[r2SCAN+rVV10] LiZrNSe (space group Pmmn, orthorhombic): heat of formation = -1.70 eV per atom
[r2SCAN] Li4(BH4)Cl3 (space group P31c, trigonal): heat of formation = -1.21 eV per atom
[r2SCAN] TiNb2GeC2 (space group P6_3/mmc, hexagonal): heat of formation = -0.72 eV per atom
[r2SCAN+rVV10] Nb2SbO7F (space group Cmmm, orthorhombic): heat of formation = -2.57 eV per atom